[a collision-limit estimate on ωB97M-V//PBE0-D3(BJ)] gas-phase reaction Ga(Me-amd)3 → Ga(Me-amd)2 + Me-amd, Me-amd: N,N'-dimethylacetamidinato (remark: not checked against measurements): upper-bound log10 k(p→∞) at 200 °C, with k in s⁻¹ = -18.6, upper-bound log10 k(p→∞) at 300 °C, with k in s⁻¹ = -11.6, upper-bound log10 k(p→∞) at 400 °C, with k in s⁻¹ = -6.8